Q: What does DFT-LDA give for Sn$_2$GeC$_3$Si$_4$ (space group Cm) (remark: doubtful: it includes the strain energy of another functional's geometry)?
A: The mixing energy relative to SnGe$_2$Si$_2$ and SnC$_2$Si$_2$ in the Cm structure is -70.56 meV/atom.